{"compound": "C7BrF4N", "space_group": "No. 33", "system": "at 1 GPa", "method": "r2SCAN+D3(BJ)+SOC", "calculated min. direct gap [eV]": 3.365}
{"compound": "Ga2Al3BAs6", "space_group": "No. 8", "system": "-1.2% biaxial strain in the (010) plane", "method": "HSE06 hybrid DFT", "calculated min. direct gap [eV]": 1.275}
{"compound": "La2GeBr2", "space_group": "P-3m1", "system": "+1.12% shear strain between [1-100] and [11-20]", "method": "TPSSh", "calculated min. direct gap [eV]": 0.786}
{"compound": "Sr2Sc2O5", "space_group": "No. 123", "system": "on the lattice of Sr2Lu2O5", "method": "HISS", "calculated min. direct gap [eV]": 4.052}
{"compound": "Sr2BiSbO6", "space_group": "R-3", "system": "at 12 GPa", "method": "HSE06 hybrid DFT", "calculated min. direct gap [eV]": 4.314, "hole effective mass m_h* harmonically averaged over directions [m_e]": 0.928}
{"compound": "TiSn3S7Se", "space_group": "No. 160", "method": "GW (G0W0 from HSE06)", "calculated min. direct gap [eV]": 1.649}
{"compound": "PbCO3", "space_group": "No. 59", "system": "at 4 GPa", "method": "HSE06 hybrid DFT", "calculated min. direct gap [eV]": 5.335, "experimental value": "PbCO3 (Pnma) at ambient pressure: band gap = 4.4 eV"}
{"compound": "Sc2LiAgSe4", "space_group": "Ima2", "method": "DFT-LDA", "calculated min. direct gap [eV]": 0.646}